First-principles data

VNbC2 (space group P-6m2) by DFT-r2SCAN -> DOS within ~0.2 eV of EF 0.492 states/eV per atom, mean carrier speed at the Fermi energy 3.456 10⁵ m/s, spin polarization near EF 10.66 %, maximum spin magnetic moment on a single atom 0.685 Bohr magnetons